| Crystal | Case | Functional | ¹³C Fermi contact term a [MHz] | ¹³C anisotropic hyperfine parameter b (A∥ = a + 2b) [MHz] | Atomic spin population (Voronoi partitioning) [electrons] | Integrated s spin density inside the atomic PAW sphere [electrons] | p contribution to the site's PAW-sphere spin magnetisation [electrons] |
|---|---|---|---|---|---|---|---|
| 3C-carborundum | Si vacancy neighboring O on the C site, 3C polytype, charge -1, spin 1/2, about Cs symmetry, nucleus: C with 3 Si at 1.83 Å, with the most spin | HSE06 hybrid DFT | 131 | 58.0 | 0.667 | 0.029 | 0.330 |